DFT results

| Formula | Symmetry | Theory | Bulk modulus B [GPa] |
|---|---|---|---|
| BiSbBr6 | C2 | PET-MAD-S 1.6+D3(BJ) (machine-learned potential) | 13 |